Simulation summary

We ran PET-OMat-S (machine-learned potential) on FeMnNi in P3m1, No. 156 and found that its lowest zone-center optical phonon frequency (negative if imaginary) is 122.8 cm^-1.

When Sn3Ge5C2 in Imm2 (+1.5% biaxial strain in the (001) plane) is calculated with GGA-PBE, the longest Ge bond length in the first coordination shell is 2.640 Å and the out-of-plane strain ε_⊥ for the (001) orientation is -1.334 %.

When ordered Ta0.5Nb1.5AsN in Pmm2, No. 25 is calculated with r²SCAN, the formation energy per atom is -0.72 eV/atom.

We ran GGA-PBE on Ta2MoSi6 in C222, No. 21 and found that its density ρ is 8.054 g cm⁻³, its average nearest-neighbor distance is 2.567 Å, its a is 4.734 Å, its unit-cell parameter b is 8.300 Å, its c is 6.573 Å and its mean distance d_avg of the 10 nearest atoms from the Mo site is 2.681 Å.

We ran SCAN on KAgCl2 in P-3m1 and found that its formation energy per atom is -1.37 eV/atom.

We ran rVV10 on ScGeSbTe4 in R3m, No. 160 (ε_biax = +1% in the (0001) plane) and found that its strain-induced change in total energy is 1.281 meV/atom and its half-trace of the in-plane stress tensor (compression negative) is 0.660 GPa.

When ZnGeHf2P4 in I-4, No. 82 is calculated with GGA-PBE, the density of states within about 0.2 eV of the Fermi energy is 0.350 states/eV per atom.

We ran PBE+D3(BJ) on InB3N4 in Imm2, No. 44 (remark: without LO-TO splitting) and found that its top zone-centre optical mode is 1637 cm^-1.

We ran revPBE on ilmenite-type magnesium metastannate and found that its electron effective mass m* is 0.27 m0.

When ordered In0.4Al0.6Sb in R3m, No. 160 is calculated with r2SCAN+D3(BJ), the hole effective mass (harmonic mean over directions) is 0.152 m0.

We ran GGA-PBEsol on ordered Ga0.5Al0.5As0.5Sb0.5 in P3m1, No. 156 and found that its formation energy per atom is -0.22 eV/atom.

We ran SevenNet-l3i5 (machine-learned potential) on ordered ZnSe0.5Te0.5 in P3m1, No. 156 (+3% strain along [0001], no Poisson relaxation) and found that its strain-induced change in total energy is 6.830 meV/atom and its axial stress under uniaxial loading (tensile positive) is 2.662 GPa.